First-principles data

According to RPBE, the (010) face of intermetallic Pd$_{13}$Be$_{11}$Ga$_2$ [No. 71] has a RPBE ΔE$_{ads}$(*C) of 4.53 eV, a CH$_3$ adsorption energy using the revised PBE functional of Hammer, Hansen and Nørskov of 0.90 eV and an E$_{ads}$(C) − E$_{ads}$(CH$_3$) (RPBE) of 3.63 eV. According to RPBE, the (101) face of intermetallic SmNiSn [No. 62] has a RPBE ΔE$_{ads}$(*C) of 2.32 eV. According to RPBE, the (112) face of Ru$_2$TiSb (ruthenium titanium antimonide) [No. 139] (slab: large) has a RPBE ΔE$_{ads}$(*C) of 2.16 eV, a RPBE ΔE$_{ads}$(*O) of -0.51 eV and a RPBE adsorption energy difference E$_{ads}$(C) − E$_{ads}$(O) of 2.67 eV. At the RPBE level, intermetallic MgCuGa$_2$ [No. 63] (slab: large) (remark: +3.53 eV on another face) shows a RPBE ΔE$_{ads}$(*C) of 2.97 eV. At the RPBE level, PtIn$_{32}$Sb$_{31}$ (platinum indium antimonide) [No. 8] (remark: relaxed again to a volume 9% larger than its try's) shows a RPBE ΔE$_{ads}$(*C) of 3.96 eV. According to RPBE, the (001) face of intermetallic Mo$_{10}$Ru$_{15}$Ir$_{14}$Zn$_{21}$ [No. 12] has a RPBE ΔE$_{ads}$(*C) of 3.05 eV. According to RPBE, the (131) face of PrNiGe$_2$ (praseodymium nickel germanide) [No. 63] has a RPBE ΔE$_{ads}$(*C) of 3.12 eV. According to RPBE, intermetallic TiNi$_8$InGa$_6$ [No. 123] (remark: relaxed again to a volume 8% larger than its try's) has a RPBE ΔE$_{ads}$(*C) of 2.16 eV.